## m-HfO2, lutetium incorporated on the hafnium sublattice neighboring a missing oxygen atom, S = 1/2 center of charge 0 and roughly C1 symmetry, on the O site coordinated by 3 Hf at 2.08 Å on average
PBEsol on HSE06 geometries results
N↑ − N↓ summed over all Hf atoms: 0.51 electrons
N↑ − N↓ summed over all Lu atoms: 0.15 electrons
N↑ − N↓ summed over all O atoms: 0.34 electrons

## ordered Hf0.5Zr0.5O2 [Pc], yttrium incorporated on the zirconium sublattice neighboring a missing oxygen atom, polar orthorhombic polymorph, (001) planes occupied alternately by hafnium and zirconium, net charge 0, electron spin 1/2, at the oxygen position averaging 2.11 Å from 1 Hf and 2 Zr, symmetry close to C1
PBEsol on HSE06 geometries results
N↑ − N↓ summed over all Hf atoms: 0.26 electrons
N↑ − N↓ summed over all O atoms: 0.35 electrons
N↑ − N↓ summed over all Y atoms: 0.19 electrons
N↑ − N↓ summed over all Zr atoms: 0.20 electrons

## HfO4Si [I41/amd], phosphorus incorporated on the silicon sublattice neighboring yttrium incorporated on the hafnium sublattice, charge state +1, total spin 1/2, point group approx. Cs
HSE06 results
N↑ − N↓ summed over all Hf atoms: -0.02 electrons
N↑ − N↓ summed over all O atoms: 1.04 electrons
N↑ − N↓ summed over all P atoms: 0.00 electrons
N↑ − N↓ summed over all Si atoms: -0.02 electrons
N↑ − N↓ summed over all Y atoms: -0.01 electrons

## cubic O3Y2, hafnium incorporated on the yttrium sublattice neighboring a missing oxygen atom, S = 1/2 center of charge 0 and roughly C1 symmetry, on the Y site coordinated by 6 O at 2.28 Å on average
r2SCAN on HSE06 geometries results
N↑ − N↓ summed over all Hf atoms: 0.06 electrons
N↑ − N↓ summed over all O atoms: 0.35 electrons
N↑ − N↓ summed over all Y atoms: 0.59 electrons